Simulation summary

Within r2SCAN+rVV10 with HSE06 band edges, Sn(100) on NaCl(110) (rock salt structure) is found to have a Schottky barrier to the conduction band of 3.13 eV.

Within DFT (r2SCAN), an a-SiO2/largely crystalline HfO2 stack with a dipole layer of 75% Ta/25% Pr oxide (remark: a learned potential made the glass) is found to have a gate threshold voltage shift of -0.260 V, an increase in stack thickness of 3.179 angstrom and a ΔE per cation vs. crystalline oxide of -0.070 eV.

C2/m arsenic telluride (001) on top of Fm-3m strontium fluoride (111) was studied in r2SCAN+rVV10 with HSE06 band edges, where its valence band offset of the film with respect to the substrate equals 4.68 eV and its conduction band offset of the film with respect to the substrate equals -3.72 eV.

R3m nickel(II) sulfide (11-20)/P-3m1 CaCd2As2(0001) was studied in r2SCAN+rVV10, where its minimum distance across the interface d_min equals 2.49 angstrom and its interface dipole (ID) equals 1.48 eV.

Pnnm OsP2(010) on P63/mmc WSe2(0001) was studied in r2SCAN+rVV10, where its work of interfacial separation equals 0.40 J/m2, its minimum distance across the interface d_min equals 3.28 angstrom and its interface dipole (ID) equals 0.21 eV.

Within r2SCAN+rVV10, C2/c Ta6S(100)/Fm-3m hafnium oxide (110) (remark: this method failed a lab check: work of separation) is found to have a work of interfacial separation of 2.15 J/m2.

a crystalline Ti3AlN4/a-HfSiO4 stack, with 2 interfacial O atoms per nm² was studied in r2SCAN with HSE06 band edges (remark: a learned potential made the glass; doubtful), where its Schottky barrier to the valence band equals 4.127 eV.

Within r2SCAN+rVV10, Sn(100) on B-ended HfB2(0001) (aluminium diboride structure) is found to have a work of separation (WoS) of 2.23 J/m2, a contact angle (CA) of 0 degrees and a vertical distance across the interface of 2.31 angstrom.